Calculated properties

| Compound | Space group | Functional | Remark | Formation energy [eV/atom] |
|---|---|---|---|---|
| In5P4Sb | R3m | PET-OMat-S+D3(BJ) (machine-learned potential) | - | -0.12 |
| SrPbGe2O6 | P4/mmm | DFT (PBE) | doubtful: it includes the strain energy of another functional's geometry | -1.71 |